DFT results

Formula  Symmetry  System  Functional  Remark  Result
monoclinic hafnium dioxide  P21/c  H–Sc defect pair (H_i–Sc_Hf), spin-polarized, total moment 1 μB at charge state -1 and 0 μB at charge state -2  HSE  one charge is never the lowest (negative U); the pair isn't bound at some charges; one vibration describes it poorly; such values missed their lab check  Huang-Rhys parameter for charge state -1, from the relaxed geometry of charge state -2 19; effective harmonic phonon energy of the q = -1 potential energy curve in the -1/-2 configuration coordinate diagram 97 meV; effective harmonic phonon energy of the q = -2 potential energy curve in the -1/-2 configuration coordinate diagram 53 meV
low quartz (silicon dioxide)  -  vacancy–S defect pair (VO–SO), total spin moment of 1 μB in the -1 charge state and 0 μB in the -2 charge state, with a metastable structure in the -1 charge state  DD-r2SCAN  the same atoms are lower as another defect; it has rearranged away from the named sites; one vibration describes it poorly; such values missed their lab check  Huang-Rhys parameter for charge state -1, from the relaxed geometry of charge state -2 130; effective harmonic phonon energy of the q = -1 potential energy curve in the -1/-2 configuration coordinate diagram 25 meV; Huang-Rhys parameter for charge state -2, from the relaxed geometry of charge state -1 74; effective harmonic phonon energy of the q = -2 potential energy curve in the -1/-2 configuration coordinate diagram 27 meV